First-principles data

MgY3Pd2CuAl2 (space group Amm2), neutral Cu-on-Pd antisite, 36-atom cell, from the pure elements
functional: r2SCAN+SOC
remark: doubtful: it includes the strain energy of another functional's geometry
defect formation enthalpy ΔHf: 1.38 eV

V2Se3 (space group P-1, triclinic), (010) surface, 13.2 Å thick layer
functional: DFT-HSE06
remark: not the ground state
largest local spin magnetic moment μ_spin: 2.360 Bohr magnetons